Computed values

Q: What does HSE06-D3(BJ)//r²SCAN+rVV10 give for the reaction Hf* + 4 Cl* + 3 CH3OH(g) → Hf vacancy + HfCl(OCH3)3(g) + 3 HCl(g) at a top Hf atom (originally bonded to 4 O and 3 Cl) on chlorinated monoclinic HfO2(-111) surface at a Cl coverage of 9.2 nm⁻² (cell area 1.31 nm²) (remark: r2SCAN+rVV10 missed its lab check on which materials etch; includes the strain of a crowded layer; may include a rearrangement of the surface)?
A: The overall reaction energy per atom removed is 2.56 eV.

Task: estimate the rev-vdW-DF2//r²SCAN+rVV10 result for the reaction Zr* + 4 F* + 3 C2H6(g) → ZrF(C2H5)3(g) + 3 HF(g) at the added Zr atom (originally bonded to 6 F) on β-ZrF4(100) with one added ZrF4 unit (cell area 1.54 nm²) (remark: r2SCAN+rVV10 missed its lab check on which materials etch).
Answer: overall reaction energy per atom removed 8.79 eV

Task: estimate the r²SCAN+rVV10 result for the reaction Ga* + 3 F* + 2 Si(CH3)3(OCH3)(g) → Ga vacancy + GaF(OCH3)2(g) + 2 SiF(CH3)3(g) at a top Ga atom (originally bonded to 3 F and 2 O) on fluorine-passivated β-Ga2O3(010) with 11.6 fluorine atoms per nm² (cell area 1.37 nm²) (remark: this method missed its lab check on which materials etch; the surface is metastable, as it has a lower form).
Answer: overall reaction energy per atom removed 4.35 eV

Task: estimate the RPBE//r²SCAN+rVV10 result for the reaction Al* + 3 F* + 3 Sn(acac)2(g) → Al vacancy + Al(acac)3(g) + 3 SnF(acac)(g) at a top Al atom (originally bonded to 5 F) on α-AlF3(11-20) (cell area 1.39 nm²) (remark: r2SCAN+rVV10 missed its lab check on which materials etch).
Answer: overall reaction energy per atom removed 0.33 eV